Computed values

With HSE06 hybrid DFT, we obtain for Al on Hf's site next to a vacancy of O in monoclinic HfO2 (P21/c) (in its lowest form at each charge) (remark: not checked against measurements) a relaxation volume (charge -1, Fermi level at the valence band top) of -4.9 Å³, a relaxation volume (charge -1, Fermi level at the conduction band bottom) of -5.0 Å³, a slope of the formation energy with tensile biaxial strain in the (001) plane (charge -1, Fermi level at the valence band top) of 121 meV/% and a slope of the formation energy with tensile strain under uniaxial stress along [100] (charge -1, Fermi level at the valence band top) of -12 meV/%.

With RPBE, we obtain for Zr substituting for Ti in rocksalt TiC (#225) (remark: not checked against measurements) a relaxation volume of 6.3 Å³, a slope of the formation energy with tensile biaxial strain in the (001) plane of -142 meV/% and a slope of the formation energy with tensile strain under uniaxial stress along [100] of -57 meV/%.

With r2SCAN meta-GGA, we obtain for vanadium substituting for Si in β-Si3N4 (energetically preferred configuration in each charge state) (remark: not checked against measurements) a relaxation volume (charge +1, Fermi level at the valence band top) of 4.0 Å³, a relaxation volume (charge +1, Fermi level at the conduction band bottom) of 6.4 Å³, a slope of the formation energy with tensile biaxial strain in the (001) plane (charge +1, Fermi level at the valence band top) of -82 meV/%, a slope of the formation energy with tensile strain under uniaxial stress along [100] (charge +1, Fermi level at the valence band top, minimum over orientations) of -40 meV/% and a slope of the formation energy with tensile strain under uniaxial stress along [100] (charge +1, Fermi level at the valence band top, maximum over orientations) of -15 meV/%.

Calculations on Hg on Ga's site in wurtzite GaN (P63mc) (in its lowest form at each charge) with r2SCAN meta-GGA (remark: not checked against measurements) yield a relaxation volume (charge +1, Fermi level at the valence band top) of 9.8 Å³, a relaxation volume (charge +1, Fermi level at the conduction band bottom) of 15.5 Å³, a slope of the formation energy with tensile biaxial strain in the (001) plane (charge +1, Fermi level at the valence band top) of -140 meV/%, a slope of the formation energy with tensile strain under uniaxial stress along [100] (charge +1, Fermi level at the valence band top, minimum over orientations) of -47 meV/% and a slope of the formation energy with tensile strain under uniaxial stress along [100] (charge +1, Fermi level at the valence band top, maximum over orientations) of -47 meV/%.

Calculations on interstitial Fe neighboring Al on a lattice site in Si (energetically preferred configuration in each charge state) with DD-r2SCAN yield a relaxation volume (charge 0) of 8.4 Å³, a slope of the formation energy with tensile biaxial strain in the (001) plane (charge 0) of -66 meV/%, a slope of the formation energy with tensile strain under uniaxial stress along [110] (charge 0, minimum over orientations) of -43 meV/% and a slope of the formation energy with tensile strain under uniaxial stress along [110] (charge 0, maximum over orientations) of -19 meV/%.

With r2SCAN meta-GGA, we obtain for interstitial W in A-type La2O3 (at the global minimum of its migration energy profile) (remark: not checked against measurements) a relaxation volume (charge +2, Fermi level at the valence band top) of 9.1 Å³ and a relaxation volume (charge +2, Fermi level at the conduction band bottom) of 9.7 Å³.

Calculations on W vacancy (V_{W}) diffusion in WC (#187) (matrix self-diffusion) with r2SCAN meta-GGA yield a relaxation volume (in the lowest state) of -2.3 Å³ and a relaxation volume (at the transition state) of 0.4 Å³.

With r2SCAN meta-GGA, we obtain for P substituting for Si neighboring B substituting for Si in 3C-SiC (energetically preferred configuration in each charge state) (remark: not checked against measurements) a relaxation volume (charge 0) of -8.9 Å³, a slope of the formation energy with tensile biaxial strain in the (001) plane (charge 0, minimum over orientations) of 168 meV/%, a slope of the formation energy with tensile biaxial strain in the (001) plane (charge 0, maximum over orientations) of 173 meV/%, a slope of the formation energy with tensile strain under uniaxial stress along [110] (charge 0, minimum over orientations) of 87 meV/% and a slope of the formation energy with tensile strain under uniaxial stress along [110] (charge 0, maximum over orientations) of 92 meV/%.

Calculations on F on O's site next to interstitial F in InGaZnO4 (P2/m) (with its cations ordered, in its lowest form at each charge) with r2SCAN meta-GGA (remark: not checked against measurements) yield a relaxation volume (charge 0) of 10.3 Å³, a slope of the formation energy with tensile biaxial strain in the (001) plane (charge 0) of -220 meV/% and a slope of the formation energy with tensile strain under uniaxial stress along [100] (charge 0) of -52 meV/%.

With r2SCAN meta-GGA, we obtain for off-center substitutional B at the Ag site in Ag (#225) a relaxation volume (216-site supercell) of -1.1 Å³, a distance from the defect atom to the nearest Ag atom of 2.20 Å, a displacement of the B defect atom from the center of its site of 1.40 Å and a Bader charge of the B defect atom of -0.06 e.

With r2SCAN meta-GGA, we obtain for F interstitial migration in Ru (#194) (highest saddle point on the [001] migration path, F adjacent to 3 Ru) (remark: rough, from a coarse k-mesh) a relaxation volume of 13.1 Å³.

Calculations on interstitial H neighboring interstitial H in AlN (energetically preferred configuration in each charge state) with r2SCAN meta-GGA (remark: the pair may not be bound; not checked against measurements) yield a relaxation volume (charge +2, Fermi level at the valence band top) of 9.5 Å³, a relaxation volume (charge +2, Fermi level at the conduction band bottom) of 23.0 Å³, a slope of the formation energy with tensile biaxial strain in the (001) plane (charge +2, Fermi level at the valence band top) of 13 meV/%, a slope of the formation energy with tensile strain under uniaxial stress along [100] (charge +2, Fermi level at the valence band top, minimum over orientations) of -13 meV/% and a slope of the formation energy with tensile strain under uniaxial stress along [100] (charge +2, Fermi level at the valence band top, maximum over orientations) of 13 meV/%.